First-principles data

crystal & theory & remark & thermochemical threshold energy at 0 K [eV] \\
\hline
gas-phase DEA reaction HfHF3 + e⁻ → HfF3⁻ + H & ωB97M-V//ωB97X-D3(BJ) & not checked against measurements & 2.21 \\
the gas-phase dissociative ionization e⁻ + PMe2(NCO) → PMe(NCO) + CH3⁺ + 2 e⁻ & B2GP-PLYP-D3(BJ)//ωB97X-D3(BJ) & not checked against measurements & 12.72 \\